transition-state theory on HSE06-D3(BJ)//r2SCAN+rVV10 predicts that (cyclopentadienyl)tris(dimethylamido)hafnium adsorbed on a full inhibitor layer of benzenethiol (bound by PhSH + NH2* → C6H5S* + NH3; 3.4 per nm²), less one molecule per cell, on amorphous Si3N4 with 4.3 NH2 and 4.3 NH per nm² (1.16 nm² cell, gas at 10 Pa) (remark: not checked against measurements; one patch of a glass that a learned potential made; the slab has a lower form; with estimated vibrations) has a log10 of the fractional coverage of physisorbed or chemisorbed intact molecules in equilibrium with the gas at 250 °C, not counting reactions of -7.3.

PBEsol gives the (112) surface of CoSi2 (fluorite structure, unreconstructed, terrace ending in a whole Si-Co-Si layer, vicinal to (111), third lowest-energy edge termination in PBEsol at midway chemical potentials, whose least coordinated atom is Co with 4 neighbours, with 1 fewer Si atom per period than the crystal and its terraces would have) (remark: not checked against measurements) an E_vac − EF of 4.48 eV.

r2SCAN+rVV10//rev-vdW-DF2 gives CH₃C(C)CH₂(ads) → CH₃C(C)CH(ads) + H(ads) on Al-terminated RuAl(100) (remark: the same calculation in rev-vdW-DF2 missed its lab check) an energy barrier for the surface reaction from the adsorbed initial state of 1.30 eV.

HSE06 ΔSCF gives a Ga atom (bonded to 3 N at 1.97 to 2.10 Å and 1 Ga at 2.67 Å; 1.8 Å from the defect's centre; 5.8 Å into the GaN from the interface at the Ga face (0001) of GaN) at an N vacancy (charge -1; 5.9 Å into the GaN from the interface at the N face (000-1) of GaN) in a stack of SiO₂/GaN stack with interfaces on the polar GaN faces (remark: atoms' shifts narrowly missed their lab check; one small model of the interface) a Ga 2p CLS vs. the same atom with the defect absent of -0.83 eV.

r2SCAN gives migration of the aluminum interstitial in hexagonal GaN (path: the lowest for long-range travel within one plane, charge +3) (remark: not checked against measurements) a lowest eigenvalue of the saddle-point elastic dipole tensor relative to the orientation-averaged ground state (positive for lattice expansion) of 2.7 eV, a second-largest eigenvalue of the migration dipole tensor P_sad − ⟨Pgs⟩, ground state averaged over its orientations, positive sign for dilation of 6.6 eV and a maximum eigenvalue of the elastic dipole difference P_saddle − ⟨Pgs⟩, with ⟨ ⟩ the average over orientations (positive = expansive) of 14.2 eV.

ωB97M-V/C-PCM//B3LYP-D4 predicts that the aqueous Si-N bond-breaking etch reaction between two HF molecules and the Si(NHSiH₃)₃-NH₂ cluster model of SiN_x (with 3 extra water molecules treated explicitly, 1 mol L⁻¹ preassembled etchant, via an associative pathway) (remark: this method missed its lab check; the change with temperature is unreliable; ωB97M-V's Si-N barriers are far below those from measured etch rates) has a log₁₀(k_TST/s⁻¹) per bond (80 °C, [preassociated etchant] = 1 M) of 7.0.

RPBE//rev-vdW-DF2 predicts that the reaction Ni(CO)4* → Ni(CO)3* + CO* on Al/Ni-terminated NiAl(110) precovered with 4.3 C2H5 per nm² (0.94 nm² of surface per periodic cell) (remark: the layer rearranges into a higher form than its reference, and a lower one may exist) has an apparent activation barrier, referenced to the gas-phase reactant of 2.99 eV.

transition-state theory on r2SCAN+rVV10 predicts that MoCl5 adsorbed on a full inhibitor layer of butanal (bound by butanal → C4H7O* + ½ H2; 3.8 per nm²), less one molecule per cell, on bare Ru(0001) (1.57 nm² cell) (remark: not checked against measurements; the inhibitors move aside, over an unknown barrier; with estimated vibrations) has a molecular desorption activation energy from the local Arrhenius slope at 400 °C of 4.23 eV, a log10 A (s⁻¹), molecular desorption, 400 °C of 18.6, a log10 k_des (k_des in s⁻¹) for desorption of the intact molecule at 250 °C of -22.2, a log10 k_des (k_des in s⁻¹) for desorption of the intact molecule at 400 °C of -13.1 and a log10 k_des (k_des in s⁻¹) for desorption of the intact molecule at 550 °C of -7.3.

PBEsol on rescaled r2SCAN geometries gives the V_Ir–S complex in AlIr in Pm3̄m, No. 221 (S with 8 Al and 1 Ir neighbors) (remark: not checked against measurements; the real crystal is probably full of vacancies, unlike this ideal one; the small cell strains the interstitial, raising its energy) a ZPE-uncorrected E_bind(S_i–vacancy) with attraction taken as positive of 3.70 eV and a trapping energy of interstitial sulfur at the vacancy (positive if trapping is favourable, including r2SCAN zero-point energy) of 3.74 eV.

RPBE//r2SCAN+rVV10 gives the etch step SF6(g) → F (on 1 Zr) + F (on 2 Zr) + SF4 (on 1 Zr), where the SF4 is held only through its F, with no bond from its S to the surface (SF6 breaking its S-F bond) on clean monoclinic ZrO₂(1̄11) surface (simulation cell with a 1.33 nm² cross-section parallel to the surface) (remark: not checked against measurements; its electronic state is in doubt; the path was followed in a higher electronic state) a barrier height measured from the adsorbed state of 1.12 eV, a transition-state energy relative to the separated reactants of 1.42 eV, a barrier height for the reverse reaction of 0.71 eV and an effective barrier, defined as the largest rise from any state to a later state of 1.42 eV.

a collision-limit estimate on PBE0-D3(BJ) predicts that the gas-phase reaction TaCl4(NHiPr) → TaCl4 + NHiPr (remark: not checked against measurements) has a log₁₀ of the upper-bound high-pressure-limit rate coefficient in s⁻¹ at 200 °C of -16.4, a log₁₀ of the upper-bound high-pressure-limit rate coefficient in s⁻¹ at 300 °C of -10.1 and a log₁₀ of the upper-bound high-pressure-limit rate coefficient in s⁻¹ at 400 °C of -5.6.

rev-vdW-DF2 gives the band of the Si-O stretch of OH bonded to Hf and Si (one mode per cell) at the reacting site after the step O-H* + HfCl4 → O-HfCl3* + HCl on Si(100)-(2×1) surface made up of H–Si–Si–OH dimers with all OH groups on one side of the row (cell covering 1.2 square nanometres) (remark: not checked against measurements; the product may have lower forms) an integrated IR absorption intensity per cell, polarised along the surface normal of 36 km/mol.